Simulation summary

[rev-vdW-DF2] Ga₂In₂SSe₃ (space group No. 6), freestanding sheet, 1L nanosheet (remark: doubtful): harmonic mean of the directional hole effective masses = 3.258 m_0
[BLYP] Nb₂O₆Sn (space group No. 12) (remark: doubtful): harmonic mean of the directional hole effective masses = 2.117 m_0
[GGA-PBEsol] Cd₄S₂SeTe (space group No. 38) (remark: doubtful: the gap is so narrow that the bands may be inverted): harmonic mean of the directional hole effective masses = 0.158 m_0
[r²SCAN+D3(BJ)] AtNTh (space group No. 129): harmonic mean of the directional hole effective masses = 0.443 m_0